Simulation summary

DFT-r2SCAN gives the Ni-Pd-Al compound NiPd₅Al₂ (space group Pbam, orthorhombic) a volume of 14.0 A^3/atom. r2SCAN+rVV10 gives La3Pt3Bi4 (space group I-43d) a colour parameter L* of 75, a CIELAB a* of 2, a CIE 1976 b* coordinate of 5 and a C* of 6. DFT-r2SCAN predicts that YTiS₃ (yttrium titanium sulfide) (space group Pnma, orthorhombic) has an elastic stiffness C11 of 177 GPa, an elastic stiffness C12 of 60.2 GPa, an elastic stiffness C13 of 65.5 GPa, an elastic stiffness C22 of 147 GPa, an elastic stiffness C23 of 45.4 GPa and an elastic stiffness C33 of 125 GPa. DFT-r2SCAN gives K₂FeNp₃O₁₂ (potassium iron neptunium oxide) (space group C2/m, monoclinic) a net magnetic moment μ of 0.39 μB per atom.